DFT results

P2_1/c Ba2TiO4(001) on Immm Li2PdO2(001)
functional: r2SCAN+rVV10 with HSE06 band edges
valence offset (film less substrate): -0.31 eV
conduction offset (film less substrate): 2.21 eV

film of P6/mmm MgB2(0001) on R-3c Al2O3(0001)
functional: r2SCAN+rVV10
shortest distance across: 1.39 Å
interface dipole: 1.44 eV

Hf5Si3/Si(110), with interfacial Ir
functional: r²SCAN
interface energy: 0.41 J/m²

P4/mmm FePt(101) on top of P-1 CaGe2O5(010)
functional: r2SCAN+rVV10 with HSE06 band edges
remark: this method failed a lab check: a barrier's change between two metals on one substrate
electron barrier: 1.02 eV
hole barrier: 3.65 eV

Ia-3 Y2O3(110) on P-4m2 InGaSb2(112) [zincblende (110)]
functional: r2SCAN+rVV10 with HSE06 band edges
valence offset (film less substrate): -2.55 eV
conduction offset (film less substrate): 3.01 eV

Ag(111) on ZrO2(−111) (baddeleyite type)
functional: r2SCAN+rVV10 with HSE06 band edges
electron barrier: 1.44 eV

Tl in place of Ge at the interface of GaAs on Ge(001), 0.78×10¹⁴ per cm²
functional: r²SCAN
segregation energy (from the interior of Ge): -0.59 eV

P-31m Ta2N(10-10) on top of Ia-3 Lu2O3(100)
functional: r2SCAN+rVV10 with HSE06 band edges
remark: this method failed a lab check: a barrier's change between two metals on one substrate
electron barrier: 1.47 eV
hole barrier: 4.24 eV